DFT results

PBEsol + Boltzmann transport with a constant relaxation time predicts that shandite-type Pd3Tl2S2 (geometry optimized at the r²SCAN level) (remark: the same calculation in r2SCAN missed its lab check on Hall coefficients for a constant mean free path; a component's sign depends on the scattering that is assumed) has an ordinary Hall effect (OHE) coefficient in a weak a-axis magnetic field at 295 K (negative for electrons) of -1.95 ×10⁻¹⁰ m³/C, a low-field ordinary Hall coefficient R_H at 295 K for B ∥ c of 4.78 ×10⁻¹⁰ m³/C and a directional mean of the ordinary Hall coefficient for ω_cτ ≪ 1 at 295 K (R_H < 0 for electrons) of 0.292 ×10⁻¹⁰ m³/C.
PBEsol + Boltzmann transport with a constant relaxation time gives Au2InGa2 (#194) (geometry optimized at the r²SCAN level) (remark: the same calculation in r2SCAN missed its lab check on Hall coefficients for a constant mean free path) an ordinary Hall effect (OHE) coefficient in a weak a-axis magnetic field at 295 K (negative for electrons) of 0.005 ×10⁻¹⁰ m³/C, a low-field ordinary Hall coefficient R_H at 295 K for B ∥ c of 1.70 ×10⁻¹⁰ m³/C and a directional mean of the ordinary Hall coefficient for ω_cτ ≪ 1 at 295 K (R_H < 0 for electrons) of 0.569 ×10⁻¹⁰ m³/C.
r2SCAN with spin–orbit coupling + Boltzmann transport with a constant mean free path gives Li2RhIn (#216) (geometry optimized at the r²SCAN level) (remark: the same calculation in r2SCAN missed its lab check; the mean Hall coefficient's sign depends on the scattering that is assumed) an ordinary R_H (295 K, B → 0) of -0.365 ×10⁻¹⁰ m³/C.
LAK + Boltzmann transport with a constant relaxation time gives gamma-TiCu (#129) (geometry optimized at the r²SCAN level) (remark: the same calculation in r2SCAN missed its lab check on Hall coefficients for a constant mean free path; a component's sign depends on the scattering that is assumed) an ordinary Hall effect (OHE) coefficient in a weak a-axis magnetic field at 295 K (negative for electrons) of -0.917 ×10⁻¹⁰ m³/C, a low-field ordinary Hall coefficient R_H at 295 K for B ∥ c of 0.937 ×10⁻¹⁰ m³/C and a directional mean of the ordinary Hall coefficient for ω_cτ ≪ 1 at 295 K (R_H < 0 for electrons) of -0.299 ×10⁻¹⁰ m³/C.
r2SCAN + Boltzmann transport with a constant mean free path predicts that Mg3Ni2Ga (Fd-3m) (r2SCAN structure) (remark: this method missed its lab check; the bands' parts of the mean Hall coefficient nearly cancel, so unequal scattering could change even its sign) has an ordinary R_H (295 K, B → 0) of -0.859 ×10⁻¹⁰ m³/C.
r2SCAN with spin–orbit coupling + Boltzmann transport with a constant relaxation time gives LaCoGe3 (#107) (geometry optimized at the r²SCAN level) (remark: the same calculation in r2SCAN missed its lab check on Hall coefficients for a constant mean free path) an ordinary Hall effect (OHE) coefficient in a weak a-axis magnetic field at 295 K (negative for electrons) of 2.30 ×10⁻¹⁰ m³/C, a low-field ordinary Hall coefficient R_H at 295 K for B ∥ c of 2.47 ×10⁻¹⁰ m³/C and a directional mean of the ordinary Hall coefficient for ω_cτ ≪ 1 at 295 K (R_H < 0 for electrons) of 2.35 ×10⁻¹⁰ m³/C.
r2SCAN with spin–orbit coupling + Boltzmann transport with a constant mean free path gives Td-NbIrTe4 (r²SCAN geometry, a < b < c setting) (remark: the same calculation in r2SCAN missed its lab check; without dispersion, so weakly bound layers or chains may lie too far apart; its Fermi surface is small, so slight doping could change this greatly; so anisotropic that a polycrystal's value can lie far from the mean) an ordinary Hall effect (OHE) coefficient in a weak a-axis magnetic field at 295 K (negative for electrons) of 214 ×10⁻¹⁰ m³/C, an ordinary Hall coefficient R_0 at 295 K in a weak field parallel to b (negative for electron-like carriers) of 124 ×10⁻¹⁰ m³/C, a low-field ordinary Hall coefficient R_H at 295 K for B ∥ c of -216 ×10⁻¹⁰ m³/C and a directional mean of the ordinary Hall coefficient for ω_cτ ≪ 1 at 295 K (R_H < 0 for electrons) of 40.8 ×10⁻¹⁰ m³/C.
r2SCAN + Boltzmann transport with a constant relaxation time gives BaTaSe3 (#194) (geometry optimized at the r²SCAN level) (remark: this method missed its lab check on Hall coefficients for a constant mean free path; without dispersion, so weakly bound layers or chains may lie too far apart; so anisotropic that a polycrystal's value can lie far from the mean) an ordinary Hall effect (OHE) coefficient in a weak a-axis magnetic field at 295 K (negative for electrons) of -3.58 ×10⁻¹⁰ m³/C, a low-field ordinary Hall coefficient R_H at 295 K for B ∥ c of -53.8 ×10⁻¹⁰ m³/C and a directional mean of the ordinary Hall coefficient for ω_cτ ≪ 1 at 295 K (R_H < 0 for electrons) of -20.3 ×10⁻¹⁰ m³/C.
r2SCAN with spin–orbit coupling + Boltzmann transport with a constant relaxation time gives PdBe5 (#216) (geometry optimized at the r²SCAN level) (remark: the same calculation in r2SCAN missed its lab check on Hall coefficients for a constant mean free path) an ordinary R_H (295 K, B → 0) of 20.4 ×10⁻¹⁰ m³/C.
LAK + Boltzmann transport with a constant mean free path gives AuCu3-type YSn3 (#221) (geometry optimized at the r²SCAN level) (remark: the same calculation in r2SCAN missed its lab check; the mean Hall coefficient's sign depends on the scattering that is assumed) an ordinary R_H (295 K, B → 0) of -0.618 ×10⁻¹⁰ m³/C.
r2SCAN + Boltzmann transport with a constant mean free path gives La2CCl (#166) (geometry optimized at the r²SCAN level) (remark: this method missed its lab check; so anisotropic that a polycrystal's value can lie far from the mean) an ordinary Hall effect (OHE) coefficient in a weak a-axis magnetic field at 295 K (negative for electrons) of -2.93 ×10⁻¹⁰ m³/C, a low-field ordinary Hall coefficient R_H at 295 K for B ∥ c of -4.84 ×10⁻¹⁰ m³/C and a directional mean of the ordinary Hall coefficient for ω_cτ ≪ 1 at 295 K (R_H < 0 for electrons) of -3.57 ×10⁻¹⁰ m³/C.
r2SCAN with spin–orbit coupling + Boltzmann transport with a constant mean free path predicts that Ba3Ge5 (#63) (r2SCAN-relaxed structure, b < a < c) (remark: the same calculation in r2SCAN missed its lab check; a component's sign depends on the scattering that is assumed) has an ordinary Hall effect (OHE) coefficient in a weak a-axis magnetic field at 295 K (negative for electrons) of 4.62 ×10⁻¹⁰ m³/C, an ordinary Hall coefficient R_0 at 295 K in a weak field parallel to b (negative for electron-like carriers) of 5.29 ×10⁻¹⁰ m³/C, a low-field ordinary Hall coefficient R_H at 295 K for B ∥ c of -2.36 ×10⁻¹⁰ m³/C and a directional mean of the ordinary Hall coefficient for ω_cτ ≪ 1 at 295 K (R_H < 0 for electrons) of 2.51 ×10⁻¹⁰ m³/C.